First-principles data

Crystal, Symmetry, System, Theory, Remark, Incompressibility [GPa], expt.
Ag2SrO2, "P-3m1, #164", at the lattice parameters of Na2SrO2, MACE-MPA-0 (machine-learned potential), -, 104, -
Nb4Ni3, "P6/mmm, #191", at the lattice parameters of Nb4Au3, r2SCAN meta-GGA, -, 75, -
Li2SnS2Se, "Cmc21, #36", -, PET-OMAD-S+D3(BJ) (machine-learned potential), -, 35, -
HfLi4Zn, "F-43m, #216", -, DFT (PBEsol), -, 41, -
MgAgScSe3, "Cm, #8", -, PET-OMat-S+D3(BJ) (machine-learned potential), -, 51, -
SrAgBi, "P-6m2, #187", -, DFT (PBEsol), -, 42, -
ZnRhTe, F-43m, -, SevenNet-l3i5 (machine-learned potential), -, 111, -
TiRh2Al5, "Cm, #8", -, SevenNet-l3i5 (machine-learned potential), -, 122, -
Bi4SeSTe4, C2/m, C2/m order with 100% unlike pairs, PET-MAD-S 1.6+D3(BJ) (machine-learned potential), -, 30, -
Sc4InC2Pb, "P-6m2, #187", -, HSE06 hybrid DFT, -, 95, -
In4NPAs2, "P-4m2, #115", -, r2SCAN meta-GGA, -, 73, -
Bi3O4Br, "P4/mmm, #123", -, vdW-DF3-opt2, -, 67, -
CsRbZnFeH6, "P3m1, #156", -, r2SCAN meta-GGA, -, 29, -
NiAg4, "Immm, #71", -, r2SCAN meta-GGA, -, 118, -
MgMo5Te8, F-43m, -, vdW-DF3-opt1, -, 87, -
SrCu2GeS4, "I-42m, #121", -, DFT (PBEsol), -, 62, -
V2CrIr9, "P4/mmm, #123", -, r2SCAN meta-GGA, -, 333, -
NiZnAs, "F-43m, #216", -, PET-OMat-S (machine-learned potential), -, 110, -
La8Au2Ag, "C2/m, #12", -, PET-MAD-S 1.6 (machine-learned potential), -, 31, -
B1 SrO, -, -, HSE06 hybrid DFT, doubtful, 92, bulk modulus = 91 GPa
Ta2WAl, P4/mmm, -, DFT (PBEsol), -, 208, -
CdHgMn2S4, I-42m, -, MACE-MPA-0 (machine-learned potential), -, 51, -
HfFePtSi2, "I-4m2, #119", at the lattice parameters of HfFeNiSi2, DFT (PBEsol), -, 302, -
Zr2NbGe2, "P4/mbm, #127", -, DFT (PBEsol), -, 154, -